Calculated properties

According to r²SCAN on HSE06 geometries, a complex of N incorporated on the O sublattice and Cl incorporated on the O sublattice in monoclinic ZrO2 (charge -1, spin 1/2, on the O site with 4 Zr at a mean 2.21 Å and the O site with 3 Zr at a mean 2.09 Å, about C1 symmetry, nucleus: Zr with 7 O at 2.04 to 2.31 Å, 3.27 Å from the atom with the most spin) (remark: hardly checked against measurements for such a metal; the orbital term is left out, and may be large; the isotropic part lacks core polarization; in a test radical the isotropic part was over 25% off the all-electron value) has a ⁹¹Zr anisotropic hyperfine coupling constant b (A∥ = a + 2b) of -0.68 MHz. According to PBEsol on HSE06 geometries, a complex of Sr incorporated on the Hf sublattice and La incorporated on the Zr sublattice in ZrHfO4 (Pc, no. 7) (polar orthorhombic phase, Hf and Zr in alternate (001) planes, charge 0, spin 1/2, about C1 symmetry, nucleus: Zr with 7 O at 2.11 to 2.19 Å, 2.14 Å from the atom with the most spin) (remark: the defect's images may have set the spin's place; the isotropic part lacks core polarization) has a ⁹¹Zr anisotropic hyperfine coupling constant b (A∥ = a + 2b) of 0.20 MHz. According to DD-PBE0 on HSE06 geometries, a Si vacancy defect in zircon-type ZrSiO4 (charge 0, spin 1, about C1 symmetry, nucleus: Zr with 8 O at 2.03 to 2.46 Å, 3.39 Å from the atom with the most spin) (remark: a lower, rearranged state exists; the state is in doubt; the isotropic part lacks core polarization) has a ⁹¹Zr anisotropic hyperfine coupling constant b (A∥ = a + 2b) of -1.43 MHz. At the HSE level, a complex of an interstitial F atom and Zr incorporated on the Si sublattice in quartz (SiO2) (P3221, no. 154) (charge 0, spin 1/2, about C1 symmetry, nucleus: Zr with 4 O at 1.91 to 2.16 Å and 1 F at 2.07 Å, part of the defect, 2.16 Å from the atom with the most spin) (remark: the isotropic part lacks core polarization) shows a ⁹¹Zr anisotropic hyperfine coupling constant b (A∥ = a + 2b) of -1.17 MHz.